Relaxed structures from a DFT study of Ni(CH2CHCH2)(CH2CHCH) adsorbed on Al-terminated Ni2Al3(10-11)

They can include metastable forms and reference structures, such as a clean host or a free molecule. Learned potentials proposed many of the starting structures, and made any amorphous part.

A slab (Al60C6H9Ni31), relaxed in rev-vdW-DF2 with the first 50 atoms held:
106
Lattice="11.7163 0 0 -5.5533 10.3166 0 0 0 25" pbc="T T F"
Al 5.361 1.13 6
Al 1.908 3.193 6
Al -1.546 5.256 6
Al 6.716 7.32 6
Al 3.262 9.383 6
Al 2.685 0.572 6.107
Al 8.154 1.882 6.054
Al -0.769 2.635 6.107
Al 4.7 3.946 6.054
Al 7.493 4.698 6.107
Al 1.246 6.009 6.054
Al 4.039 6.762 6.107
Al -2.208 8.072 6.054
Al 0.585 8.825 6.107
Al 6.055 10.136 6.054
Ni 9.837 0.777 7.418
Ni 6.383 2.841 7.418
Ni 2.929 4.904 7.418
Ni -0.524 6.967 7.418
Ni -3.978 9.031 7.418
Ni 7.162 0.221 7.528
Ni 3.708 2.284 7.528
Ni 0.254 4.348 7.528
Ni -3.2 6.411 7.528
Ni 5.063 8.474 7.528
Al 2.598 0.427 8.839
Al -0.856 2.49 8.839
Al 7.407 4.553 8.839
Al 3.953 6.617 8.839
Al 0.499 8.68 8.839
Al 5.391 1.179 8.892
Al 8.184 1.932 8.946
Al 1.937 3.243 8.892
Al 4.73 3.995 8.946
Al -1.517 5.306 8.892
Al 1.276 6.059 8.946
Al 6.746 7.369 8.892
Al -2.178 8.122 8.946
Al 3.292 9.433 8.892
Al 6.085 10.185 8.946
Ni 7.074 0.074 10.257
Ni 3.62 2.138 10.257
Ni 0.166 4.201 10.257
Ni -3.287 6.264 10.257
Ni 4.975 8.328 10.257
Ni 0.945 1.582 10.366
Ni 9.207 3.645 10.366
Ni 5.753 5.708 10.366
Ni 2.299 7.771 10.366
Ni -1.155 9.835 10.366
Al 8.112 1.788 11.643
Al 4.643 3.87 11.634
Al -2.256 7.992 11.642
Al 2.593 0.421 11.684
Al -0.833 2.528 11.735
Al 7.41 4.568 11.691
Al 1.194 5.913 11.664
Al 3.977 6.653 11.731
Al 0.514 8.701 11.7
Al 3.311 9.479 11.742
Al 5.995 10.024 11.706
Al 5.411 1.226 11.77
Al 1.962 3.262 11.817
Al -1.504 5.349 11.803
Al 6.789 7.409 11.756
Ni 9.087 3.478 13.143
Ni 9.919 0.825 13.237
Ni 0.829 1.409 13.169
Ni 2.982 4.987 13.244
Ni 5.661 5.526 13.178
Ni -0.477 7.084 13.233
Ni 2.193 7.58 13.209
Ni -1.252 9.67 13.174
Ni 6.443 2.927 13.27
Ni -3.947 9.133 13.299
Al 2.756 0.697 14.387
Al 8.057 1.63 14.421
Al 4.518 3.667 14.394
Al 7.57 4.807 14.431
Al 6.619 7.374 14.433
Al -2.379 7.793 14.405
Al 3.36 9.323 14.414
Al 5.396 1.108 14.475
Al 1.096 5.794 14.486
Al 4.043 6.734 14.521
Al 0.641 8.889 14.453
Al -0.854 2.611 14.555
Al 1.831 3.213 14.589
Al -1.495 5.234 14.55
Al 6.026 10.084 14.757
Ni 0.162 4.155 15.975
C -1.212 2.602 16.588
C 0.049 0.391 16.738
H 1.043 0.87 16.693
H 2.708 4.481 16.921
H 9.604 3.103 16.974
C 10.703 1.334 17.085
C 1.88 3.817 17.197
H 0.926 6.451 17.176
H 6.251 9.837 17.405
H 2.204 2.828 17.533
C 0.246 5.66 17.513
H 9.926 0.928 17.753
C 0.747 4.393 17.865
H -0.679 6.019 17.968
H 0.167 3.768 18.547

A slab (Al60C6H9Ni31), relaxed in rev-vdW-DF2 with the first 50 atoms held:
106
Lattice="11.7163 0 0 -5.5533 10.3166 0 0 0 25" pbc="T T F"
Al 5.361 1.13 6
Al 1.908 3.193 6
Al -1.546 5.256 6
Al 6.716 7.32 6
Al 3.262 9.383 6
Al 2.685 0.572 6.107
Al 8.154 1.882 6.054
Al -0.769 2.635 6.107
Al 4.7 3.946 6.054
Al 7.493 4.698 6.107
Al 1.246 6.009 6.054
Al 4.039 6.762 6.107
Al -2.208 8.072 6.054
Al 0.585 8.825 6.107
Al 6.055 10.136 6.054
Ni 9.837 0.777 7.418
Ni 6.383 2.841 7.418
Ni 2.929 4.904 7.418
Ni -0.524 6.967 7.418
Ni -3.978 9.031 7.418
Ni 7.162 0.221 7.528
Ni 3.708 2.284 7.528
Ni 0.254 4.348 7.528
Ni -3.2 6.411 7.528
Ni 5.063 8.474 7.528
Al 2.598 0.427 8.839
Al -0.856 2.49 8.839
Al 7.407 4.553 8.839
Al 3.953 6.617 8.839
Al 0.499 8.68 8.839
Al 5.391 1.179 8.892
Al 8.184 1.932 8.946
Al 1.937 3.243 8.892
Al 4.73 3.995 8.946
Al -1.517 5.306 8.892
Al 1.276 6.059 8.946
Al 6.746 7.369 8.892
Al -2.178 8.122 8.946
Al 3.292 9.433 8.892
Al 6.085 10.185 8.946
Ni 7.074 0.074 10.257
Ni 3.62 2.138 10.257
Ni 0.166 4.201 10.257
Ni -3.287 6.264 10.257
Ni 4.975 8.328 10.257
Ni 0.945 1.582 10.366
Ni 9.207 3.645 10.366
Ni 5.753 5.708 10.366
Ni 2.299 7.771 10.366
Ni -1.155 9.835 10.366
Al 8.114 1.804 11.643
Al 4.638 3.864 11.637
Al 2.609 0.435 11.694
Al -0.846 2.519 11.71
Al 1.968 3.279 11.735
Al 7.415 4.563 11.689
Al 1.175 5.904 11.706
Al 3.981 6.662 11.742
Al -2.249 7.998 11.655
Al 0.5 8.676 11.695
Al 5.989 10.022 11.719
Al 5.418 1.221 11.78
Al -1.5 5.36 11.768
Al 6.8 7.406 11.767
Al 3.297 9.494 11.761
Ni 5.654 5.529 13.145
Ni 0.84 1.413 13.154
Ni 9.084 3.489 13.187
Ni 2.927 4.981 13.219
Ni 2.218 7.575 13.184
Ni -1.244 9.663 13.209
Ni 9.935 0.857 13.269
Ni 6.455 2.938 13.281
Ni -0.454 7.065 13.317
Ni -3.939 9.162 13.285
Al 2.746 0.696 14.421
Al 8.023 1.542 14.387
Al 1.818 3.242 14.403
Al 4.518 3.699 14.399
Al 7.553 4.898 14.411
Al 6.492 7.478 14.431
Al -2.439 7.766 14.4
Al 0.731 8.967 14.397
Al 3.498 9.251 14.413
Al 5.369 1.14 14.489
Al -0.774 2.679 14.468
Al -1.486 5.227 14.451
Al 4.01 6.551 14.607
Al 1.188 5.931 14.752
Al 6.066 10.146 14.853
Ni 4.766 8.151 16.102
C 4.208 6.274 16.669
C 0.073 0.247 16.841
C 1.668 6.318 16.751
H 1.644 7.423 16.76
H 5.076 5.689 17.014
H 9.611 0.21 17.106
H 0.13 1.31 17.128
C 2.987 5.787 17.089
C 4.958 9.919 17.269
H -4.6 10.041 17.253
H 0.867 5.918 17.386
H 2.982 4.849 17.665
C 4.804 8.768 18.044
H 5.674 8.274 18.489
H 3.839 8.531 18.495

A slab (Al60C6H9Ni31), relaxed in rev-vdW-DF2 with the first 50 atoms held:
106
Lattice="11.7163 0 0 -5.5533 10.3166 0 0 0 25" pbc="T T F"
Al 5.361 1.13 6
Al 1.908 3.193 6
Al -1.546 5.256 6
Al 6.716 7.32 6
Al 3.262 9.383 6
Al 2.685 0.572 6.107
Al 8.154 1.882 6.054
Al -0.769 2.635 6.107
Al 4.7 3.946 6.054
Al 7.493 4.698 6.107
Al 1.246 6.009 6.054
Al 4.039 6.762 6.107
Al -2.208 8.072 6.054
Al 0.585 8.825 6.107
Al 6.055 10.136 6.054
Ni 9.837 0.777 7.418
Ni 6.383 2.841 7.418
Ni 2.929 4.904 7.418
Ni -0.524 6.967 7.418
Ni -3.978 9.031 7.418
Ni 7.162 0.221 7.528
Ni 3.708 2.284 7.528
Ni 0.254 4.348 7.528
Ni -3.2 6.411 7.528
Ni 5.063 8.474 7.528
Al 2.598 0.427 8.839
Al -0.856 2.49 8.839
Al 7.407 4.553 8.839
Al 3.953 6.617 8.839
Al 0.499 8.68 8.839
Al 5.391 1.179 8.892
Al 8.184 1.932 8.946
Al 1.937 3.243 8.892
Al 4.73 3.995 8.946
Al -1.517 5.306 8.892
Al 1.276 6.059 8.946
Al 6.746 7.369 8.892
Al -2.178 8.122 8.946
Al 3.292 9.433 8.892
Al 6.085 10.185 8.946
Ni 7.074 0.074 10.257
Ni 3.62 2.138 10.257
Ni 0.166 4.201 10.257
Ni -3.287 6.264 10.257
Ni 4.975 8.328 10.257
Ni 0.945 1.582 10.366
Ni 9.207 3.645 10.366
Ni 5.753 5.708 10.366
Ni 2.299 7.771 10.366
Ni -1.155 9.835 10.366
Al 8.107 1.817 11.642
Al 2.627 0.46 11.744
Al -0.844 2.514 11.71
Al 1.967 3.296 11.702
Al 4.655 3.853 11.659
Al 7.412 4.576 11.702
Al 1.187 5.911 11.684
Al 6.802 7.408 11.749
Al -2.246 7.997 11.651
Al 0.501 8.693 11.706
Al 3.299 9.507 11.726
Al 5.992 10.029 11.698
Al 5.428 1.209 11.801
Al -1.494 5.353 11.788
Al 3.993 6.686 11.752
Ni 2.985 4.993 13.122
Ni 2.199 7.611 13.13
Ni 0.837 1.39 13.159
Ni 9.107 3.479 13.199
Ni 5.619 5.544 13.231
Ni -1.266 9.643 13.213
Ni 9.9 0.861 13.267
Ni 6.458 2.957 13.266
Ni -0.418 7.044 13.335
Ni -3.957 9.138 13.314
Al 1.923 3.195 14.332
Al 7.961 1.552 14.393
Al 7.598 4.879 14.411
Al 6.525 7.403 14.399
Al -2.423 7.723 14.386
Al 0.683 8.977 14.424
Al 3.378 9.3 14.364
Al 5.261 1.199 14.51
Al -0.724 2.669 14.452
Al 4.577 3.804 14.498
Al -1.401 5.2 14.493
Al 2.675 0.578 14.57
Al 1.317 5.843 14.646
Al 3.906 6.701 14.703
Al 5.97 10.065 14.708
Ni 3.543 2.313 15.91
C 2.776 6.147 16.309
H 5.082 4.662 16.529
H 2.147 6.895 16.829
C 6.218 10.128 16.843
C 4.169 4.132 16.872
C 2.41 0.724 16.958
H 6.556 9.105 17.049
C 1.014 0.839 17.055
C 3.07 5.025 17.099
H -2.7 10.045 17.086
H 10.765 0.016 17.227
H 0.623 1.86 17.166
H 2.974 1.519 17.516
H 4.444 3.484 17.719
H 2.412 4.778 17.946

A slab (Al60C6H9Ni31), relaxed in rev-vdW-DF2 with the first 50 atoms held:
106
Lattice="11.7163 0 0 -5.5533 10.3166 0 0 0 25" pbc="T T F"
Al 5.361 1.13 6
Al 1.908 3.193 6
Al -1.546 5.256 6
Al 6.716 7.32 6
Al 3.262 9.383 6
Al 2.685 0.572 6.107
Al 8.154 1.882 6.054
Al -0.769 2.635 6.107
Al 4.7 3.946 6.054
Al 7.493 4.698 6.107
Al 1.246 6.009 6.054
Al 4.039 6.762 6.107
Al -2.208 8.072 6.054
Al 0.585 8.825 6.107
Al 6.055 10.136 6.054
Ni 9.837 0.777 7.418
Ni 6.383 2.841 7.418
Ni 2.929 4.904 7.418
Ni -0.524 6.967 7.418
Ni -3.978 9.031 7.418
Ni 7.162 0.221 7.528
Ni 3.708 2.284 7.528
Ni 0.254 4.348 7.528
Ni -3.2 6.411 7.528
Ni 5.063 8.474 7.528
Al 2.598 0.427 8.839
Al -0.856 2.49 8.839
Al 7.407 4.553 8.839
Al 3.953 6.617 8.839
Al 0.499 8.68 8.839
Al 5.391 1.179 8.892
Al 8.184 1.932 8.946
Al 1.937 3.243 8.892
Al 4.73 3.995 8.946
Al -1.517 5.306 8.892
Al 1.276 6.059 8.946
Al 6.746 7.369 8.892
Al -2.178 8.122 8.946
Al 3.292 9.433 8.892
Al 6.085 10.185 8.946
Ni 7.074 0.074 10.257
Ni 3.62 2.138 10.257
Ni 0.166 4.201 10.257
Ni -3.287 6.264 10.257
Ni 4.975 8.328 10.257
Ni 0.945 1.582 10.366
Ni 9.207 3.645 10.366
Ni 5.753 5.708 10.366
Ni 2.299 7.771 10.366
Ni -1.155 9.835 10.366
Al 8.112 1.788 11.643
Al 4.643 3.87 11.633
Al -2.256 7.992 11.642
Al 2.593 0.421 11.684
Al -0.833 2.527 11.734
Al 7.41 4.568 11.691
Al 1.194 5.912 11.665
Al 3.977 6.653 11.732
Al 0.514 8.7 11.699
Al 3.311 9.479 11.742
Al 5.995 10.024 11.706
Al 5.411 1.226 11.77
Al 1.962 3.262 11.818
Al -1.503 5.349 11.802
Al 6.789 7.409 11.756
Ni 9.088 3.477 13.143
Ni 9.919 0.825 13.237
Ni 0.83 1.409 13.17
Ni 2.982 4.987 13.245
Ni 5.663 5.527 13.177
Ni -0.476 7.083 13.233
Ni 2.193 7.58 13.209
Ni -1.251 9.669 13.173
Ni 6.444 2.926 13.269
Ni -3.947 9.132 13.3
Al 2.756 0.695 14.386
Al 8.056 1.628 14.419
Al 4.522 3.669 14.392
Al 7.571 4.807 14.431
Al 6.619 7.374 14.433
Al -2.378 7.791 14.405
Al 3.361 9.321 14.414
Al 5.394 1.109 14.476
Al -1.493 5.232 14.548
Al 1.097 5.795 14.489
Al 4.043 6.732 14.523
Al 0.642 8.89 14.452
Al -0.854 2.61 14.554
Al 1.835 3.211 14.592
Al 6.026 10.084 14.757
Ni 0.167 4.151 15.972
C -1.205 2.614 16.592
C 0.047 0.394 16.737
H 1.043 0.866 16.694
H 2.753 4.386 16.894
H 9.608 3.112 16.977
C 10.704 1.342 17.082
C 1.899 3.751 17.162
H 1.073 6.418 17.155
H 6.242 9.839 17.405
H 2.189 2.752 17.502
C 0.356 5.664 17.5
H 9.921 0.934 17.742
C 0.797 4.374 17.847
H -0.545 6.071 17.963
H 0.203 3.779 18.543

A slab (Al60C6H9Ni31), relaxed in rev-vdW-DF2 with the first 50 atoms held:
106
Lattice="11.7163 0 0 -5.5533 10.3166 0 0 0 25" pbc="T T F"
Al 5.361 1.13 6
Al 1.908 3.193 6
Al -1.546 5.256 6
Al 6.716 7.32 6
Al 3.262 9.383 6
Al 2.685 0.572 6.107
Al 8.154 1.882 6.054
Al -0.769 2.635 6.107
Al 4.7 3.946 6.054
Al 7.493 4.698 6.107
Al 1.246 6.009 6.054
Al 4.039 6.762 6.107
Al -2.208 8.072 6.054
Al 0.585 8.825 6.107
Al 6.055 10.136 6.054
Ni 9.837 0.777 7.418
Ni 6.383 2.841 7.418
Ni 2.929 4.904 7.418
Ni -0.524 6.967 7.418
Ni -3.978 9.031 7.418
Ni 7.162 0.221 7.528
Ni 3.708 2.284 7.528
Ni 0.254 4.348 7.528
Ni -3.2 6.411 7.528
Ni 5.063 8.474 7.528
Al 2.598 0.427 8.839
Al -0.856 2.49 8.839
Al 7.407 4.553 8.839
Al 3.953 6.617 8.839
Al 0.499 8.68 8.839
Al 5.391 1.179 8.892
Al 8.184 1.932 8.946
Al 1.937 3.243 8.892
Al 4.73 3.995 8.946
Al -1.517 5.306 8.892
Al 1.276 6.059 8.946
Al 6.746 7.369 8.892
Al -2.178 8.122 8.946
Al 3.292 9.433 8.892
Al 6.085 10.185 8.946
Ni 7.074 0.074 10.257
Ni 3.62 2.138 10.257
Ni 0.166 4.201 10.257
Ni -3.287 6.264 10.257
Ni 4.975 8.328 10.257
Ni 0.945 1.582 10.366
Ni 9.207 3.645 10.366
Ni 5.753 5.708 10.366
Ni 2.299 7.771 10.366
Ni -1.155 9.835 10.366
Al 8.114 1.79 11.638
Al 4.649 3.871 11.645
Al 2.592 0.426 11.688
Al -0.827 2.54 11.749
Al 7.411 4.566 11.695
Al 1.177 5.895 11.72
Al 3.973 6.635 11.708
Al -2.254 8 11.653
Al 0.501 8.693 11.69
Al 3.311 9.477 11.736
Al 5.997 10.026 11.704
Al 5.417 1.223 11.778
Al 1.985 3.27 11.773
Al -1.51 5.373 11.766
Al 6.784 7.409 11.765
Ni 2.205 7.598 13.148
Ni 9.911 0.814 13.228
Ni 0.811 1.419 13.182
Ni 9.097 3.469 13.154
Ni 5.666 5.517 13.201
Ni -1.262 9.681 13.195
Ni 6.434 2.946 13.283
Ni 2.949 5.022 13.27
Ni -0.422 7.072 13.284
Ni -3.922 9.136 13.301
Al 2.741 0.773 14.384
Al 8.021 1.6 14.397
Al 1.655 3.343 14.44
Al 4.449 3.651 14.388
Al 7.635 4.835 14.42
Al -1.319 5.156 14.424
Al 6.677 7.35 14.446
Al -2.356 7.742 14.398
Al 0.664 8.936 14.413
Al 3.347 9.33 14.405
Al 5.365 1.136 14.487
Al 4.082 6.793 14.461
Al -0.929 2.506 14.628
Al 6.024 10.027 14.738
Al 1.262 6.016 14.854
Ni 0.033 4.023 16.103
C 0.057 0.246 16.737
H 1.051 0.728 16.728
C -1.165 2.469 16.694
C 1.71 6.44 16.802
C 10.712 1.173 17.126
H 9.655 2.971 17.097
H 2.696 6.032 17.082
H 1.674 7.504 17.082
C 0.599 5.655 17.402
H 6.252 9.657 17.358
H -0.353 6.198 17.485
H 9.922 0.745 17.762
C 0.675 4.416 18.032
H 1.645 3.928 18.173
H -0.132 4.071 18.678

A slab (Al60C6H9Ni31), relaxed in rev-vdW-DF2 with the first 50 atoms held:
106
Lattice="11.7163 0 0 -5.5533 10.3166 0 0 0 25" pbc="T T F"
Al 5.361 1.13 6
Al 1.908 3.193 6
Al -1.546 5.256 6
Al 6.716 7.32 6
Al 3.262 9.383 6
Al 2.685 0.572 6.107
Al 8.154 1.882 6.054
Al -0.769 2.635 6.107
Al 4.7 3.946 6.054
Al 7.493 4.698 6.107
Al 1.246 6.009 6.054
Al 4.039 6.762 6.107
Al -2.208 8.072 6.054
Al 0.585 8.825 6.107
Al 6.055 10.136 6.054
Ni 9.837 0.777 7.418
Ni 6.383 2.841 7.418
Ni 2.929 4.904 7.418
Ni -0.524 6.967 7.418
Ni -3.978 9.031 7.418
Ni 7.162 0.221 7.528
Ni 3.708 2.284 7.528
Ni 0.254 4.348 7.528
Ni -3.2 6.411 7.528
Ni 5.063 8.474 7.528
Al 2.598 0.427 8.839
Al -0.856 2.49 8.839
Al 7.407 4.553 8.839
Al 3.953 6.617 8.839
Al 0.499 8.68 8.839
Al 5.391 1.179 8.892
Al 8.184 1.932 8.946
Al 1.937 3.243 8.892
Al 4.73 3.995 8.946
Al -1.517 5.306 8.892
Al 1.276 6.059 8.946
Al 6.746 7.369 8.892
Al -2.178 8.122 8.946
Al 3.292 9.433 8.892
Al 6.085 10.185 8.946
Ni 7.074 0.074 10.257
Ni 3.62 2.138 10.257
Ni 0.166 4.201 10.257
Ni -3.287 6.264 10.257
Ni 4.975 8.328 10.257
Ni 0.945 1.582 10.366
Ni 9.207 3.645 10.366
Ni 5.753 5.708 10.366
Ni 2.299 7.771 10.366
Ni -1.155 9.835 10.366
Al 8.105 1.805 11.635
Al 4.648 3.885 11.63
Al -2.243 7.994 11.644
Al 2.608 0.419 11.679
Al -0.844 2.53 11.721
Al 1.979 3.287 11.732
Al 7.405 4.574 11.71
Al 1.188 5.914 11.691
Al 0.516 8.686 11.705
Al 3.296 9.5 11.74
Al 5.992 10.016 11.713
Al 5.408 1.222 11.786
Al -1.504 5.353 11.777
Al 3.997 6.68 11.778
Al 6.809 7.405 11.755
Ni 0.854 1.426 13.104
Ni 9.07 3.462 13.188
Ni 2.952 4.997 13.216
Ni 2.232 7.558 13.24
Ni -1.244 9.643 13.204
Ni 9.941 0.837 13.261
Ni 6.456 2.923 13.277
Ni 5.623 5.537 13.251
Ni -0.477 7.07 13.257
Ni -3.942 9.161 13.303
Al 4.483 3.61 14.343
Al 2.767 0.722 14.374
Al 8.018 1.504 14.372
Al 1.811 3.251 14.387
Al 7.572 4.893 14.428
Al 6.457 7.508 14.396
Al -2.447 7.717 14.381
Al 0.717 8.914 14.427
Al 3.565 9.208 14.371
Al 5.39 1.095 14.498
Al -0.794 2.625 14.505
Al -1.47 5.186 14.461
Al 1.113 5.887 14.635
Al 3.956 6.54 14.794
Al 6.106 10.234 14.824
Ni 0.26 4.079 16.032
C 0.132 0.832 16.663
H 3.656 4.891 16.76
C 0.957 5.786 16.755
C 3.527 5.986 16.75
H 1.213 0.852 16.9
C -0.443 2.231 16.896
H 10.17 2.243 16.924
H 0.089 6.363 17.121
C 2.155 6.395 17.068
H 11.382 0.17 17.417
H 4.263 6.457 17.418
H 2.086 7.374 17.568
C 0.176 3.169 17.783
H 1.164 2.936 18.191
H -0.443 3.809 18.419
